Simulation summary

| compound | system | method | remark | TS energy vs. gas-phase reactant [eV] |
|---|---|---|---|---|
| the reaction HCOOH* → HCOO* + H* on Ru(10-15) precovered with 0.6 cymene per nm² | 1.69 nm² cell, cymene: p-cymene | RPBE//rev-vdW-DF2 | the search may have missed a lower arrangement of the layer; any barrier to entering the layer is left out | 0.22 |